Within r2SCAN meta-GGA, TiAg2K2S4 (#1) is found to have an enthalpy of formation of -1.0 eV per atom. Within DFT-LDA, Cs4BeAsP (R3m) is found to have a volume per atom of 38 A^3/atom. Within r2SCAN meta-GGA, NbSiSb (P4/nmm) is found to have a volume per atom of 18 A^3/atom. Within r2SCAN meta-GGA, HfZrPt2GaBi (I-4) is found to have an enthalpy of formation of -1.0 eV per atom.